First-principles data

According to rev-vdW-DF2, the band of the O-H stretch of hydrogen-bonded OH bonded to Si (one mode per cell) at the reacting site before the step O-HfCl3* + MeNH2 → O-HfCl2(NHMe)* + HCl (earlier: HfCl4 binds at O-H and loses Cl as HCl) on α-cristobalite SiO2(101) with 4.9 single silanols per nm² (1.6 nm² cell) (remark: not checked against measurements) has an IR band intensity per simulation cell (electric field along the surface normal) of 120 km/mol.